crystal & symmetry & system & functional & remark & Fermi contact hyperfine parameter a of ¹¹⁵In [MHz] & anisotropic ¹¹⁵In hyperfine interaction constant b (A∥ = a + 2b) [MHz] \\
\hline
bixbyite In2O3 & Ia-3 & interstitial O next to interstitial O, charge +1, spin 1/2, about C1 symmetry, nucleus: In with 6 O at 2.08 to 2.23 Å, 3.13 Å from the atom with the most spin & DD-PBE0 on HSE06 geometries & the isotropic part lacks core polarization & -23.8 & 1.65 \\
IGZO & P2/m & F_i, Ga and Zn ordered in rows, charge +2, spin 3/2, about Cs symmetry, nucleus: In with 6 O at 2.14 to 2.25 Å, 6.61 Å from the atom with the most spin, mean of 2 alike & r2SCAN on HSE06 geometries & the isotropic part lacks core polarization & -5.34 & 0.08 \\